Computed values

GaN, +3% biaxial strain in the (11-20) plane, other dimensions held / PBEsol / average nearest-neighbor distance 1.977 angstrom / minimum distance from Ga to its nearest neighbors 1.977 angstrom / longest center-to-vertex distance in the Ga coordination polyhedron 2.003 angstrom
trigonal ordered Cd0.25Zn0.75S in P3m1, #156, +1.5% biaxial strain in the (10-10) plane, other dimensions held / PBE / average nearest-neighbor distance 2.404 angstrom / minimum distance from Zn to its nearest neighbors 2.377 angstrom / longest center-to-vertex distance in the Zn coordination polyhedron 2.415 angstrom
trigonal ScGe2SbTe5 in P3m1, #156, +1% uniaxial strain along [11-20], other dimensions held / rev-vdW-DF2 / average nearest-neighbor distance 2.929 angstrom / minimum distance from Sc to its nearest neighbors 2.887 angstrom / longest center-to-vertex distance in the Sc coordination polyhedron 3.032 angstrom
Fe2GeSi in P-6m2, +3% biaxial strain in the (0001) plane, other dimensions held / PBEsol / average nearest-neighbor distance 2.407 angstrom / minimum distance from Ge to its nearest neighbors 2.431 angstrom / longest center-to-vertex distance in the Ge coordination polyhedron 2.507 angstrom
trigonal Pd3AgAuIn in P3m1, #156, on the lattice of Pd3AgCuIn / PBEsol / average nearest-neighbor distance 2.683 angstrom / average distance from the Au site to its 14 nearest neighbors 2.881 angstrom
trigonal La2O3 in P-3m1, #164, on the lattice of Gd2O3 / PBE / average nearest-neighbor distance 2.335 angstrom / average distance from the La site to its 7 nearest neighbors 2.427 angstrom
orthorhombic In2Ga2N3As in Pmm2, #25, +1.5% biaxial strain in the (100) plane, other dimensions held / PBEsol / average nearest-neighbor distance 2.133 angstrom / minimum distance from N to its nearest neighbors 2.060 angstrom / longest center-to-vertex distance in the N coordination polyhedron 2.197 angstrom
MgSn6O7 in C2/m, on the lattice of MgZn6O7 / PBEsol / average nearest-neighbor distance 1.961 angstrom / average distance from the Sn site to its 6 nearest neighbors 2.247 angstrom
cubic Nb3TiO8 in P-43m, #215, on the lattice of Hf3TiO8 / PBEsol / average nearest-neighbor distance 1.980 angstrom / average distance from the Nb site to its 8 nearest neighbors 2.180 angstrom
TiBr3, sheet, +1.5% biaxial strain in its plane / PBEsol / average nearest-neighbor distance 2.559 angstrom / thickness excluding van der Waals radii 2.982 angstrom / minimum distance from Br to its nearest neighbors 2.559 angstrom / longest center-to-vertex distance in the Br coordination polyhedron 2.559 angstrom
monoclinic B4AlSbAs4 in Cm, #8, +3% shear strain between [010] and [001] / PBE / average nearest-neighbor distance 2.139 angstrom / minimum distance from B to its nearest neighbors 2.083 angstrom / longest center-to-vertex distance in the B coordination polyhedron 2.304 angstrom
trigonal NbWMo2S8 in P3m1, #156, +2.25% biaxial strain in the (0001) plane, other dimensions held / PBE+D3(BJ) / average nearest-neighbor distance 2.434 angstrom / minimum distance from S to its nearest neighbors 2.424 angstrom / longest center-to-vertex distance in the S coordination polyhedron 2.457 angstrom
Ti4AlC2As in P-6m2, +3% uniaxial strain along [1-100], other dimensions held / r2SCAN / average nearest-neighbor distance 2.300 angstrom / minimum distance from Ti to its nearest neighbors 2.139 angstrom / longest center-to-vertex distance in the Ti coordination polyhedron 2.189 angstrom
PdNiGeSi in P21/m, +4.5% biaxial strain in the (001) plane, other dimensions held / PBE / average nearest-neighbor distance 2.433 angstrom / minimum distance from Pd to its nearest neighbors 2.488 angstrom / longest center-to-vertex distance in the Pd coordination polyhedron 2.963 angstrom
trigonal ordered In0.625Al0.375N in P3m1, #156, on the lattice of Ga5Al3N8 / r2SCAN / average nearest-neighbor distance 1.873 angstrom / average distance from the In site to its 4 nearest neighbors 1.991 angstrom
orthorhombic ordered Sc0.5In0.5N in Pmm2, #25, +1.5% biaxial strain in the (001) plane, other dimensions held / PBEsol / average nearest-neighbor distance 2.270 angstrom / minimum distance from N to its nearest neighbors 2.217 angstrom / longest center-to-vertex distance in the N coordination polyhedron 2.352 angstrom